a mean-field microkinetic model on RPBE//rev-vdW-DF2 (worse than guessing on published processes) run on thermal ALD of ScSi on Sc/Si-terminated ScSi(010) (axes c < a < b) from Sc(acac)3, then SiH3CH3, doses: 10 Pa for 2 s then 100 Pa for 10 s, with 5 s purges, acac: acetylacetonate (remark: this model missed its lab check; the model has no silicide that is richer in Si; the precursor already loosens a ligand as it lands; the model has no sink for the precursor's carbon, so any that stays limits growth; no growth of ScSi, with solid C favoured; that may be false, as this functional puts deposition too far uphill) finished: net Sc loading per cycle at T = 100 °C = 0.00 atoms/nm², net Sc loading per cycle at T = 200 °C = 0.00 atoms/nm², net Sc loading per cycle at T = 300 °C = 0.00 atoms/nm²